Computed values

| Compound | Case | Functional | Remark | Thermodynamic transition level ε(+2/+1) relative to the 4H-SiC valence band maximum [eV] | Thermodynamic transition level ε(+1/0) relative to the 4H-SiC valence band maximum [eV] | Thermodynamic transition level ε(0/-2) relative to the 4H-SiC valence band maximum [eV] |
|---|---|---|---|---|---|---|
| C vacancy near the 4H-SiC/nitrided SiO2 interface, polar faces | interface 1, nitrided SiO2 against the Si face ((0001)) of 4H-SiC, 3.8 Å into the 4H-SiC | TASK | one site in one model; the same calculation in HSE06 missed its lab check | 1.17 | 1.33 | 2.18 |